r2SCAN+SOC predicts that La₂IrPd(110) (Fm3̄m) (7.6 Å thick film) (remark: doubtful) has a D(E) averaged from about 0.2 eV below to about 0.2 eV above EF of 0.591 states/eV per atom. GGA-PBEsol gives a (101̄0) slab of TiCr₂ (thickness of about 8 Å, with substitution of the outermost Cr by Mn) a D(E) averaged from about 0.2 eV below to about 0.2 eV above EF of 1.125 states/eV per atom, a spin polarization near EF of 0.34 % and a largest single-site spin moment (m_max) of 2.214 μB. r²SCAN predicts that an atomically thin sheet of NbSn₂S₆ (R3̄) (2 ML) has a D(E) averaged from about 0.2 eV below to about 0.2 eV above EF of 0.222 states/eV per atom. GGA-PBEsol gives In2Se (P-3m1) a D(E) averaged from about 0.2 eV below to about 0.2 eV above EF of 0.310 states/eV per atom and an avg. Fermi velocity vF of 9.137 10⁵ m/s. HSE gives the (11-20) surface of Mn2Co2SiGe (P-6m2) (6.0 Å film) a D(E) averaged from about 0.2 eV below to about 0.2 eV above EF of 0.201 states/eV per atom, a spin polarization near EF of 15.41 % and a largest single-site spin moment (m_max) of 3.933 μB. v2-sregTM predicts that the (11-20) surface of YSc2N (R-3m) (9.7 Å film) has a D(E) averaged from about 0.2 eV below to about 0.2 eV above EF of 1.088 states/eV per atom. GGA-PBEsol gives YMn₄Si₂(100) (Cmmm) (9.6 Å thick film) a D(E) averaged from about 0.2 eV below to about 0.2 eV above EF of 0.905 states/eV per atom. r²SCAN predicts that Ca₅PdAu₄(110) (P4/mmm) (10.0 Å thick film) has a D(E) averaged from about 0.2 eV below to about 0.2 eV above EF of 0.594 states/eV per atom.